| compound | case | theory | remark | result |
|---|---|---|---|---|
| pristine CoSi$_2$(111) terminated by a complete Si–Co–Si triple layer | surface Si atom (bonded to 3 Co and 3 Si, and to O of the adsorbate; 0.1 Å below the adsorbate-free surface's top heavy atom) beside intact adsorbed Co2(CO)8, surface coverage 0.91 nm⁻² | r²SCAN ΔSCF on r²SCAN+rVV10 geometries | its lab check passed, but had no case like this; at best metastable, as a reacted form is lower | Si 2p3/2 core-level binding energy (CLBE, Fermi-level reference, aligned to one measured peak) 99.73 eV; E$_B$(Si 2p3/2) − E$_B$(substrate Si 2p3/2) 0.34 eV; initial-state Si 2p3/2 chemical shift referenced to the substrate signal 0.31 eV; final-state component of the Si 2p3/2 CLS (referenced to the substrate line) 0.03 eV |
| Si(100)-(2×1), with one OH and one H on each dimer, and every OH on the same side of the row | surface Si atom (bonded to O and 2 Si, and to Cl of the adsorbate; 1.5 Å below the adsorbate-free surface's top heavy atom) beside reacted PCl3 (split into Cl2P (on Si) and Cl (on Si)), coverage 0.85 per nm² | r²SCAN ΔSCF on r²SCAN+rVV10 geometries | its lab check passed, but had no case like this; the surface is metastable, as it has a lower form; other products may be lower | E$_B$(Si 2p3/2) (adsorbate-free surface E$_{vac}$ = 0, calibrated to one experimental line) 105.43 eV; E$_B$(Si 2p3/2) − E$_B$(substrate Si 2p3/2) 1.86 eV; initial-state Si 2p3/2 chemical shift referenced to the substrate signal 1.25 eV; final-state component of the Si 2p3/2 CLS (referenced to the substrate line) 0.61 eV |
| hydroxylated monoclinic HfO2(-111), with 2.3 terminal OH and 2.3 bridging OH per nm² | Si atom (bonded to 3 I, and to O of the surface) of intact adsorbed SiI4, coverage 0.76 per nm² | r²SCAN ΔSCF on r²SCAN+rVV10 geometries | its lab check passed, but had no case like this; partly dissociated, with a bond stretched by over 18%; at best metastable, as a reacted form is lower | E$_B$(Si 2p3/2) (adsorbate-free surface E$_{vac}$ = 0, calibrated to one experimental line) 107.79 eV |
| bare Si0.5Ge0.5(100), with buckled dimers (p(2×2)) | surface Si atom (bonded to 2 Si and Ge, and to N of the adsorbate; 0.6 Å below the adsorbate-free surface's top heavy atom) beside intact adsorbed HNMe2, coverage 0.82 per nm² | r²SCAN ΔSCF on r²SCAN+rVV10 geometries | one random arrangement of the alloy | E$_B$(Si 2p3/2) (adsorbate-free surface E$_{vac}$ = 0, calibrated to one experimental line) 104.78 eV; E$_B$(Si 2p3/2) − E$_B$(substrate Si 2p3/2) 0.57 eV; initial-state Si 2p3/2 chemical shift referenced to the substrate signal 0.40 eV; final-state component of the Si 2p3/2 CLS (referenced to the substrate line) 0.17 eV |
| SiO$_2$ (amorphous, 4.1 surface OH per nm²) | Si atom (in I2Si; bonded to 2 I, and to 2 O of the surface) of the adsorbed product of the step O-H* + O-SiI3* → (O)2SiI2* + HI (earlier: SiI4 binds at O-H and loses I as HI), surface coverage 0.69 nm⁻² | PBEsol ΔSCF on r²SCAN+rVV10 geometries | its lab check passed, but had no case like this; one small patch, and a learned potential made the glass; the surface is metastable, as it has a lower form; the product may have lower forms | E$_B$(Si 2p3/2) (adsorbate-free surface E$_{vac}$ = 0, calibrated to one experimental line) 108.68 eV; E$_B$(Si 2p3/2) − E$_B$(substrate Si 2p3/2) 0.09 eV |
| bare (0001) β-Si$_3$N$_4$ | surface Si atom (bonded to 3 N, and to C of the adsorbate; 0.2 Å below the adsorbate-free surface's top heavy atom) beside reacted SiHMe3 (split into C2H7Si (on N and Si) and CH3 (on Si)), surface coverage 0.67 nm⁻² | HSE06 ΔSCF on r²SCAN+rVV10 geometries | its lab check passed, but had no case like this; the surface is metastable, as it has a lower form; other products may be lower | E$_B$(Si 2p3/2) (adsorbate-free surface E$_{vac}$ = 0, calibrated to one experimental line) 107.16 eV; E$_B$(Si 2p3/2) − E$_B$(substrate Si 2p3/2) 0.35 eV |
| clean monoclinic ZrO$_2$($\bar{1}$11) surface | Si atom (in C3H9OSi; bonded to O and 3 C) of reacted SiMe3(OH) (split into C3H9OSi (on Zr) and H (on O)), surface coverage 0.75 nm⁻² | HSE06 ΔSCF on r²SCAN+rVV10 geometries | its lab check passed, but had no case like this; other products may be lower | E$_B$(Si 2p3/2) (adsorbate-free surface E$_{vac}$ = 0, calibrated to one experimental line) 105.43 eV |
| bare (010) surface of NiSi (space group Pnma, b < a and b < c) | surface Si atom (bonded to 6 Ni, and to Nb of the adsorbate; 1.5 Å below the adsorbate-free surface's top heavy atom) beside reacted NbCl5 (split into Cl3Nb (on Ni and Si), Cl (on Si) and Cl (on Ni and Si)), surface coverage 0.89 nm⁻² | RPBE ΔSCF on r²SCAN+rVV10 geometries | its lab check passed, but had no case like this; the thin slab distorts; the surface is metastable, as it has a lower form; other products may be lower | Si 2p3/2 core-level binding energy (CLBE, Fermi-level reference, aligned to one measured peak) 99.41 eV; E$_B$(Si 2p3/2) − E$_B$(substrate Si 2p3/2) -0.27 eV |
| clean hexagonal La$_2$O$_3$(0001) | Si atom (in C3H9Si; bonded to 3 C, and to O of the surface) of reacted SiHMe3 (split into C3H9Si (on O) and H (on La)), surface coverage 0.83 nm⁻² | r²SCAN ΔSCF on r²SCAN+rVV10 geometries | its lab check passed, but had no case like this; other products may be lower; a little less sure, as it converged slowly | E$_B$(Si 2p3/2) (adsorbate-free surface E$_{vac}$ = 0, calibrated to one experimental line) 105.43 eV |